{"formula": "NH(a) + O(a) → OH(a) + N(a) on Ru(10-15)", "xc": "optB88-vdW//rev-vdW-DF2", "remark": "the same calculation in rev-vdW-DF2 missed its lab check", "E_TS − E_IS, with the reactants adsorbed separately as the initial state [eV]": 0.74}
{"formula": "CH3CH + O → CH3C + OH reaction with all species adsorbed on Mo(321)", "xc": "r2SCAN+rVV10//rev-vdW-DF2", "remark": "the same calculation in rev-vdW-DF2 missed its lab check", "E_TS − E_IS, with the reactants adsorbed separately as the initial state [eV]": 1.10}
{"formula": "Ir(CH2CHCH2)3 + O → Ir(CH2CHCH2)2(CH2CHCH) + OH reaction with all species adsorbed on Ir(111)", "xc": "RPBE//rev-vdW-DF2", "E_TS − E_IS, with the reactants adsorbed separately as the initial state [eV]": 1.02}
{"formula": "the reaction Rh(EtCp)* + H* → Rh* + EtCpH* on Rh(111)", "case": "EtCpH: 1-ethylcyclopentadiene", "xc": "r2SCAN+rVV10//rev-vdW-DF2", "remark": "the same calculation in rev-vdW-DF2 missed its lab check; the saddle is only one stage's, and another may be higher; DFT didn't follow the whole path; the slab's lower magnetic state isn't used", "E_TS − E_IS, with the reactants adsorbed separately as the initial state [eV]": 1.43}